First-principles data

the Mo-W-Ru-Cu compound Mo3WRu10Cu2 [Imm2] was studied in PET-OMAD-S (machine-learned potential), where its V/N equals 13.6 A^3/atom. Cu3TaNbO8 (copper tantalum niobium oxide) [P1] was studied in GGA-PBEsol (remark: not the ground state), where its V/N equals 11.5 A^3/atom. Within r²SCAN, Be3ZnTeS3 [R3m] is found to have a V/N of 17.6 A^3/atom. Within GGA-PBEsol, Ba5Zn4Cd2 [Amm2] is found to have a V/N of 30.7 A^3/atom.